tetragonal CeSnOS2 (space group P4/nmm) / r2SCAN / absorption of a small sphere in water (400 to 700 nm) 9.2 μm²/μm³ / absorption of a small sphere in water (700 to 1350 nm) 14 μm²/μm³
rhombohedral Sc2HfN2 (space group R-3m) / r2SCAN / absorption of a small sphere in water (400 to 700 nm) 29 μm²/μm³ / absorption of a small sphere in water (700 to 1350 nm) 5.6 μm²/μm³